Formula, Symmetry, Method, Bandgap calculated with the DD-RSH-CAM functional [eV]
gunningite (ZnSO4·H2O), -, DD-RSH-CAM, 9.53
monoclinic InMgAgSe3, Cm, DD-RSH-CAM, 1.75
tetragonal ZnBeSi2P4, I-4, DD-RSH-CAM, 2.01
PbMgI4, P2/m, DD-RSH-CAM, 3.76